Simulation summary

Task: estimate the r2SCAN+U result for cobalt gallium niobium oxide (CoGaNbO6) (P-1).
Answer: ΔHf -2.04 eV per atom

Task: estimate the r2SCAN+rVV10 result for bismuth tin fluoride (BiSnF5) (Pmn2_1).
Answer: ΔHf -2.56 eV per atom